| compound | space group | system | method | result |
|---|---|---|---|---|
| CrMoO6 | - | sheet, -0.5% biaxial strain in its plane | r2SCAN | average distance from each atom to its closest neighbor 1.701 angstrom; distance between the outermost atomic planes 6.097 angstrom; shortest Cr nearest-neighbour distance 1.578 angstrom; first-shell Cr bond distance (max.) 1.601 angstrom |
| orthorhombic InSb | Pmmn | ε = -2.25% along [100], all other strain components zero | PBE | average distance from each atom to its closest neighbor 3.067 angstrom; shortest Sb nearest-neighbour distance 3.067 angstrom; first-shell Sb bond distance (max.) 3.268 angstrom |
| trigonal S2Se2TaW | P3m1 | (0001)-plane biaxial strain: -4.5%, cell clamped out of plane | PBE+D3(BJ) | average distance from each atom to its closest neighbor 2.451 angstrom; shortest S nearest-neighbour distance 2.394 angstrom; first-shell S bond distance (max.) 2.422 angstrom |
| Cu3GeSe4 | - | sheet, on the lattice of Sn3GeSe4 | PBE | average distance from each atom to its closest neighbor 2.517 angstrom; distance between the outermost atomic planes 0.454 angstrom; ⟨d_NN⟩ (Cu site, 4-fold coordination) 2.532 angstrom |